Simulation summary

lanthanum rhodium aluminum silicide (La3RhAl3Si2) in P-62m, hexagonal by DFT-r2SCAN => shear modulus 45.9 GPa, Young's modulus 116 GPa, Poisson ratio 0.26, density 5.48 g/cm³, hydrostatic bulk modulus 78.7 GPa, universal anisotropy index 1.1
Ba(NO2)2·H2O in P65, hexagonal by DFT-r2SCAN => shear modulus 14.0 GPa, Young's modulus 36.3 GPa, Poisson ratio 0.29, density 3.22 g/cm³, hydrostatic bulk modulus 27.1 GPa, universal anisotropy index 0.33; vs experimental value: density 3.18 g/cm³